First-principles data

| crystal | symmetry | method | Ge-site bond length averaged over the 5 nearest neighbours [angstrom] |
|---|---|---|---|
| Ge6Se5 | C2/m | DFT (r2SCAN) | 2.817 |
| monoclinic Hf2ZrGeO8 | Pm, #6 | DFT-PBEsol | 1.868 |